Calculated properties

compound, case, theory, remark, result
Ga-O cleavage by aqueous acetic acid in a Ga(OH)₂(H₂O)-OGa(OH)₂(H₂O) cluster representing Ga₂O₃, "3 additional explicit water molecules, 1 M etchant, pathway in which the metal first binds the incoming group", PBE0-D3(BJ)/SMD//B3LYP-D4, "this method missed its lab check; the metal has fewer neighbors than in many solids, so may react far more easily than its film; the metal may hold too few waters; ωB97M-V's barriers on metals are below measured ones; forms with a further bridge, which can be much lower, were left out", lg(k/s⁻¹) per bond from Eyring theory at 25 °C and c(etchant) = 1 mol/L 6.2
Ge–Si bond oxidation by aqueous H₂O₂/NH₃ in the Ge(OH)₃-SiH₃ cluster model of SiGe, "3 more explicit waters, c(etchant) = 1 mol/L, etchant preassembled, oxidation in multiple steps", r²SCAN-D4/SMD//B3LYP-D4, this method missed its lab check; the change with temperature is unreliable; ωB97M-V's barriers for Ge and SiGe are far above those from measured etch rates, log10(k_Eyring/s⁻¹) per bond at 80 °C with 1 mol/L pre-associated etchant 6.3
the aqueous cleavage of the Sc-N bond of Sc(OH)F(H2O)-NHSc(OH)2(H2O) (a cluster model of ScN) by HF, "3 further explicit waters, etchant at 1 mol/L, a path on which the metal first binds the new group", r²SCAN-D4/SMD//B3LYP-D4, "this method missed its lab check; the change with temperature is unreliable; the metal has fewer neighbors than in many solids, so may react far more easily than its film; the metal may hold too few waters; ωB97M-V's barriers on metals are below measured ones; forms with a further bridge, which can be much lower, were left out", lg(k/s⁻¹) per bond from Eyring theory at 80 °C and c(etchant) = 1 mol/L 7.1
"wet-etch cleavage of the B–N linkage in B(NH₂)₂–NHB(NH₂)₂ by HF in aqueous solution, a cluster model for boron nitride", "1 M etchant, 3 more waters treated explicitly, associative channel", r²SCAN-D4/SMD//B3LYP-D4, "this method missed its lab check; the change with temperature is unreliable; probably overstates the barrier, as another protonated group would leave first", lg(k/s⁻¹) per bond from Eyring theory at 80 °C and c(etchant) = 1 mol/L 6.7
aqueous cleavage of the Si-C bond of Si(OH)2-CH2 in the ring Si(OH)2CH2(SiH2CH2) (a cluster model of SiC or SiCO) by HF, "1 M etchant, 3 more waters treated explicitly, associative channel", r²SCAN-D4/SMD//B3LYP-D4, this method missed its lab check; the change with temperature is unreliable, lg(k/s⁻¹) per bond from Eyring theory at 80 °C and c(etchant) = 1 mol/L -1.2
"the aqueous cleavage of the Si-H bond of Si(OH)-H on an edge of a ten-atom cage cut from silicon and capped with H, as on a (100) face (a cluster model of silicon) by water (helped by NH3)", "3 further explicit waters, etchant at 1 mol/L, associative path", LC-ωPBE-D3(BJ)/SMD//B3LYP-D4, "this method missed its lab check; the change with temperature is unreliable; rough, as its top isn't a saddle", lg(k/s⁻¹) per bond from Eyring theory at 80 °C and c(etchant) = 1 mol/L -0.1
aqueous cleavage of the Si-O bond of Si(OSi(OH)3)F2-OSi(OH)3 (a cluster model of SiO2) by water (helped by H3PO4), "1 M etchant, 3 more waters treated explicitly, associative channel", PBE0-D3(BJ)/SMD//B3LYP-D4, this method missed its lab check; the change with temperature is unreliable, lg(k/s⁻¹) per bond from Eyring theory at 80 °C and c(etchant) = 1 mol/L 4.4; lg(k/s⁻¹) per bond from Eyring theory at 160 °C and c(etchant) = 1 mol/L 3.7
OH⁻ attack on an In(OH)₂(H₂O)-PH₂ cluster representing InP with In–P bond rupture in aqueous medium, "explicit solvation by 6 extra waters, 1 molar etchant, hydrolytic mechanism", LC-ωPBE-D3(BJ)/SMD//B3LYP-D4, "this method missed its lab check; the change with temperature is unreliable; the metal has fewer neighbors than in many solids, so may react far more easily than its film; the metal may hold too few waters; ωB97M-V's barriers on metals are below measured ones", lg(k/s⁻¹) per bond from Eyring theory at 80 °C and c(etchant) = 1 mol/L -1.8
aqueous cleavage of the Si-O bond of SiF2-O in the ring SiF2O(SiH2O) (a cluster model of strained SiO2) by F⁻, "1 M etchant, 3 more waters treated explicitly, associative channel", PBE0-D3(BJ)/SMD//B3LYP-D4, "this method missed its lab check; the change with temperature is unreliable; rough, as its top isn't a saddle", lg(k/s⁻¹) per bond from Eyring theory at 80 °C and c(etchant) = 1 mol/L 6.1
Si–O bond cleavage by aqueous HF₂⁻ in the low-k organosilicate cluster model Si(CH₃)(OH)₂-OSiH₃, "1 M etchant, 6 more waters treated explicitly, associative channel", LC-ωPBE-D3(BJ)/SMD//B3LYP-D4, this method missed its lab check; the change with temperature is unreliable, lg(k/s⁻¹) per bond from Eyring theory at 80 °C and c(etchant) = 1 mol/L 1.8
HF₂⁻ attack on an InF₂(H₂O)-NHIn(OH)₂(H₂O) cluster representing InN with In–N bond rupture in aqueous medium, "3 additional explicit water molecules, 1 M etchant, pathway in which the metal first binds the incoming group", r²SCAN-D4/SMD//B3LYP-D4, "this method missed its lab check; the change with temperature is unreliable; the metal has fewer neighbors than in many solids, so may react far more easily than its film; the metal may hold too few waters; ωB97M-V's barriers on metals are below measured ones; forms with a further bridge, which can be much lower, were left out", lg(k/s⁻¹) per bond from Eyring theory at 80 °C and c(etchant) = 1 mol/L 2.6
acid attack by aqueous H₃O⁺ on the silicon nitride model cluster Si(NH₂)₃-NH₂ with hydrolysis of its Si–N bond, "1 M etchant, 6 more waters treated explicitly, associative channel", r²SCAN-D4/SMD//B3LYP-D4, this method missed its lab check; the change with temperature is unreliable; ωB97M-V's Si-N barriers are far below those from measured etch rates, lg(k/s⁻¹) per bond from Eyring theory at 80 °C and c(etchant) = 1 mol/L 7.0; lg(k/s⁻¹) per bond from Eyring theory at 160 °C and c(etchant) = 1 mol/L 8.5